Computed values

## NiAs-type TiAs (P6₃/mmc)
GGA-PBEsol results
N(E) within ~0.2 eV of EF: 0.822 states/eV per atom
average Fermi velocity: 2.719 10⁵ m/s

## C15 Laves phase BaPd₂ (Fd3̄m), +2.4% biaxial strain in the (001) plane
r²SCAN results
remark: doubtful
N(E) within ~0.2 eV of EF: 0.174 states/eV per atom

## Y3Si2Br (P-3m1), on the lattice of Y3Si2I
LDA results
N(E) within ~0.2 eV of EF: 0.333 states/eV per atom

## TiN, +1% uniaxial strain along [110]
LDA results
N(E) within ~0.2 eV of EF: 0.409 states/eV per atom
average Fermi velocity: 7.191 10⁵ m/s

## WTiV₂Si₄ (Pmm2), -2.25% biaxial strain in the (100) plane
r²SCAN results
N(E) within ~0.2 eV of EF: 0.453 states/eV per atom

## Zr₂CSn MAX phase (P6₃/mmc), +1.5% biaxial strain in the (0001) plane
r²SCAN results
N(E) within ~0.2 eV of EF: 0.360 states/eV per atom
E_strain: 6.331 meV/atom
mean in-plane stress (negative in compression): 3.817 GPa

## Co₂Si (P6₃/mmc)
GGA-PBE results
N(E) within ~0.2 eV of EF: 0.852 states/eV per atom

## TiReSe₄ (P6̄m2)
PBE+D3(BJ) results
N(E) within ~0.2 eV of EF: 0.678 states/eV per atom
DOS spin polarization near EF: 23.72 %
maximum atom-resolved spin moment: 0.262 μB